Calculations on titanium orthosilicate (TiSiO4) (I41md, #109) ((100) biaxial strain, ε = +0.75%) with MACE-MPA-0 (machine-learned potential) yield a volume of 9.4 Å3/atom. Calculations on RuCoAl2 (Fm-3m, #225) with DFT (PBE) (remark: doubtful) yield a near-Fermi-level density of states (DOS, window half-width ≈ 0.2 eV) of 0.497 states/eV per atom. Calculations on MgCdSnGeO6 (R3, #146) ((0001) biaxial strain, ε = +1.5%) with DFT (PBEsol) yield a harmonic average of the effective mass of holes over crystal directions of 1.964 mₑ, a ΔE vs. the undeformed cell of 5.286 meV/atom and a mean in-plane stress (negative in compression) of 5.256 GPa. With DFT-LDA, we obtain for MgMnTe2 (P-4m2) a net magnetization of 0.00 Bohr magnetons per atom. Calculations on ZrVN2 (P4/mmm, #123) ([110] axis strained uniaxially by +1.5%) with DFT (PBEsol) yield a near-Fermi-level density of states (DOS, window half-width ≈ 0.2 eV) of 0.750 states/eV per atom, an average Fermi velocity of 4.113 10⁵ m/s, a degree of spin polarisation around EF of 36.62 %, a highest spin moment of any atom of 0.781 μ_B, a ΔE vs. the undeformed cell of 3.637 meV/atom and a uniaxial normal stress (compression negative) of 7.287 GPa. With MACE-MPA-0 (machine-learned potential), we obtain for Cd2Mn2PAs (P4mm) a volume of 16.9 Å3/atom. With DFT (PBE), we obtain for Ni3In2 (R-3m, #166) (strained +2.4% in shear between [11-20] and [1-100]) a near-Fermi-level density of states (DOS, window half-width ≈ 0.2 eV) of 0.509 states/eV per atom, a ΔE vs. the undeformed cell of 1.405 meV/atom and a shear stress of 1.200 GPa. With revPBE, we obtain for W2BSi (P-6m2) a volume of 13.3 Å3/atom. With DFT-LDA, we obtain for Pb3CGe2 (P3m1, #156) a near-Fermi-level density of states (DOS, window half-width ≈ 0.2 eV) of 0.230 states/eV per atom. With MACE-MPA-0 (machine-learned potential), we obtain for Ti7Cu3Al4 (P4mm, #99) ((001) biaxial strain, ε = -1%) a volume of 15.3 Å3/atom. Calculations on Y6InAlN8 (C2/m, #12) (+1.5% [100] uniaxial strain, lateral dimensions fixed) with DFT (PBE) yield a calculated energy band gap of 0.75 eV. With DFT (PBE), we obtain for PbGeBi2 (P3m1, #156) a volume of 35.2 Å3/atom. Calculations on Cd2SnZnO4 (Pmm2, #25) with HSE06@PBE yield a calculated direct band gap of 2.502 eV. Calculations on CaSrZr2O6 (P4/mmm, #123) with MACE-MPA-0 (machine-learned potential) (remark: without LO-TO splitting) yield a highest-frequency Γ mode without LO–TO splitting of 798 cm-1. With DFT (r2SCAN), we obtain for GaAl7P8 (Pm) (+1% uniaxial strain along [010]) (remark: doubtful) an electron band mass of 0.32 mₑ. With PBE+D3(BJ), we obtain for SnGeSSe3 (P3m1, #156) (remark: doubtful: the gap is so narrow that the bands may be crossed or inverted) a calculated energy band gap of 0.08 eV. Calculations on SnGe3Se3Te (Pm) (+3.6% shear strain between [100] and [010]) with SCAN yield a harmonic average of the effective mass of holes over crystal directions of 0.263 mₑ. Calculations on SnGe3Si2N8 (Pm, #6) ((001) biaxial strain, ε = +1.6%) with DFT (PBEsol) yield a calculated direct band gap of 2.098 eV. Calculations on cubic aluminium phosphide with GW (G₀W₀@PBE) yield a calculated direct band gap of 4.046 eV. Experimentally, it has a smallest direct gap of 3.62 eV (zincblende, 300 K, excitonic gap, photoluminescence). With PBE+D3(BJ), we obtain for TiF2Br2 (Cmmm) (-0.8% biaxial strain in the (010) plane) a wavenumber of the lowest-lying optical phonon at the Brillouin zone centre (negative if imaginary) of 54.75 cm-1. Calculations on a 2D sheet of Ge2SSe with hybrid DFT (HSE06) (remark: doubtful: the step to a band edge, which was taken from another method's bands, may not hold here) yield an ionization potential (IP) of 4.47 eV. Calculations on TiHf2ZrSi4 (Pmmm, #47) with DFT (PBE) yield a near-Fermi-level density of states (DOS, window half-width ≈ 0.2 eV) of 0.469 states/eV per atom. With MACE-MPA-0 (machine-learned potential), we obtain for La2BiAl3O9 (P-3m1, #164) a wavenumber of the lowest-lying optical phonon at the Brillouin zone centre (negative if imaginary) of -143.2 cm-1. Calculations on ZrHf4Nb3N8 (R3m, #160) (under 10 GPa pressure) with AM05 yield a near-Fermi-level density of states (DOS, window half-width ≈ 0.4 eV) of 0.304 states/eV per atom.